Calculated properties

We ran r2SCAN+rVV10 on P6/mmm MgB2(10-11) on R3c BiFeO3(11-20) (remark: this method failed a lab check: work of separation) and found that its work of interfacial separation is 2.67 J m-2.